## RbSbS2 [P-1], interstitial S, in the growth that favours it most
r²SCAN+rVV10 with HSE06 band edges results
remark: further charges may be stable
formation energy at the VBM for charge state +2: -0.39 eV
formation energy at the VBM for charge state +1: 0.20 eV
formation energy at the VBM for charge state 0: 0.79 eV
formation energy at the VBM for charge state -2: 4.22 eV

## Si3N4 [P63/m], Mn migration by the interstitial mechanism, β-phase, charge 0, unpaired electrons: 3
HSE06 results
[0 0 1] migration barrier: 0.34 eV